HISS run on interstitial O near the interface of amorphous SiO2 on amorphous InGaZnO4, 4.7 Å into the amorphous InGaZnO4 from interface 1, bonded to 1 Ga + 1 In + 1 O at charge +2, bonded to 2 Ga + 2 In at charge -2 (remark: one site in one model; the defect moves or rebonds away from this site; its depth differs with its charge; the same calculation in HSE06 missed its lab check) finished: Fermi level above the amorphous InGaZnO4 VBM at which charge states +2 and 0 have equal formation energy = 1.37 eV
hybrid DFT (HSE06) run on V_O+SH near the interface of amorphous Al2O3 on amorphous InGaZnO4, distance from interface 1 into the amorphous Al2O3: 0.6 Å (remark: one site in one model; a metastable level; the passivant doesn't stay bonded at the defect; the defect moves or rebonds away from this site; includes a wider rearrangement of the stack; an unsure charge correction; its depth differs with its charge; this method missed its lab check) finished: Fermi level above the amorphous InGaZnO4 VBM at which charge states +5 and +4 have equal formation energy = 1.24 eV
DFT (r2SCAN) run on O interstitial near the amorphous HfO2/amorphous InGaZnO4 interface, 4.5 Å from interface 2 in a-InGaZnO4, bonded to 2 O for q = +2 and to 1 In + 2 Zn for q = -2 (remark: one site in one model; a metastable level in HSE06; the glass itself may hold the carrier; the defect moves or rebonds away from this site; not converged with the cell's size; its depth differs with its charge; the same calculation in HSE06 missed its lab check) finished: Fermi level above the amorphous InGaZnO4 VBM at which charge states -1 and -2 have equal formation energy = 0.94 eV